First-principles data

compound	symmetry	system	functional	remark	vacuum work function [eV]
AgTi$_3$(100) slab	#129	7.2 Å thin film	DFT (PBEsol)	doubtful: the cells may differ in a second way, such as a distortion that only some of them made, so their differences needn't come from the stated change	3.65
AsAuBi$_2$	-	slab model of the (11$\bar{2}$0) surface, ≈10-Å-thick layer with the outermost Au substituted by Ni, indices in the ordered crystal's lattice basis	HSE06 hybrid DFT	-	4.41
InRu$_2$Ta(110) slab	#123	4.5 Å thin film	r2SCAN+rVV10	-	4.66
Co3Al2Si	P4/mmm	(110) surface, 7.9 Å film	r2SCAN meta-GGA	-	4.98